First-principles data

CaCrAs2 (R-3m) by r²SCAN => colour CIELAB (L*) 68, colour CIELAB (a*) -2, colour CIELAB (b*) -1, colour CIELAB (C*) 3
SrCa2Rh (Cmcm) by r²SCAN => colour CIELAB (L*) 78, colour CIELAB (a*) 2, colour CIELAB (b*) 3, colour CIELAB (C*) 4
PdRh2Zr (P4/mmm) by r²SCAN => colour CIELAB (L*) 78, colour CIELAB (a*) -5, colour CIELAB (b*) -5, colour CIELAB (C*) 7
SnGa2Sb (I-42d) by r2SCAN+rVV10 => colour CIELAB (L*) 61, colour CIELAB (a*) 3, colour CIELAB (b*) -8, colour CIELAB (C*) 8
Mo2NbTa (P4/mmm) by r²SCAN => colour CIELAB (L*) 77, colour CIELAB (a*) 3, colour CIELAB (b*) -1, colour CIELAB (C*) 3
Ba4Sb2F (I4/mmm) by r2SCAN+rVV10 => colour CIELAB (L*) 66, colour CIELAB (a*) -9, colour CIELAB (b*) 0.00, colour CIELAB (C*) 9
FeCrB2 (Pmc21) by r²SCAN => colour CIELAB (L*) 78, colour CIELAB (a*) 1, colour CIELAB (b*) 2, colour CIELAB (C*) 2
Tc2ReN (P-6m2) by r²SCAN => colour CIELAB (L*) 79, colour CIELAB (a*) 1, colour CIELAB (b*) 0.00, colour CIELAB (C*) 1
Mg5Ga3 (Fmmm) by r²SCAN => colour CIELAB (L*) 91, colour CIELAB (a*) -1, colour CIELAB (b*) -2, colour CIELAB (C*) 2
In4Au3La (P4/mmm) by r²SCAN => colour CIELAB (L*) 82, colour CIELAB (a*) 1, colour CIELAB (b*) -2, colour CIELAB (C*) 2
SnZn3Pd4Sr2 (P-4m2) by r²SCAN => colour CIELAB (L*) 84, colour CIELAB (a*) -3, colour CIELAB (b*) 11, colour CIELAB (C*) 11
W3BC (Cmcm) by r²SCAN => colour CIELAB (L*) 81, colour CIELAB (a*) -1, colour CIELAB (b*) 5, colour CIELAB (C*) 5
Zr2Sb (I4/mmm) by r²SCAN => colour CIELAB (L*) 75, colour CIELAB (a*) 2, colour CIELAB (b*) 8, colour CIELAB (C*) 8
Ni2Sr2As2N (C2/m) by r²SCAN => colour CIELAB (L*) 67, colour CIELAB (a*) 6, colour CIELAB (b*) 5, colour CIELAB (C*) 8
Ga4La9 (I4/m) by r²SCAN => colour CIELAB (L*) 83, colour CIELAB (a*) 0.00, colour CIELAB (b*) 0.00, colour CIELAB (C*) 0.00
AlZr4Ge7 (I-4m2) by r²SCAN => colour CIELAB (L*) 79, colour CIELAB (a*) 0.00, colour CIELAB (b*) 1, colour CIELAB (C*) 1